compound; space group; theory; result
demicheleite-(I) (BiSI); Pnma; r²SCAN; high-frequency dielectric constant ε∞ 8.69
Sr₃Lu(PO₄)₃; R3c; r²SCAN; volume 14.2 Å³ per atom